Computed values

LAK on r2SCAN geometries predicts that an In atom (bonded to 5 O; 3.93 Å from the defect) at an O vacancy (charge +2; the missing O was bonded to 3 In and 1 Zn; nearest metals Zn at 2.3 Å, In at 2.3 Å, In at 2.4 Å, In at 2.7 Å and Zn at 3.1 Å) in amorphous InGaZnO_x (In/Ga/Zn molar ratio 10/1/1) (remark: such values missed their lab check, which had only other elements; a learned potential made the glass) has a C_Q(¹¹⁵In) of -358 MHz.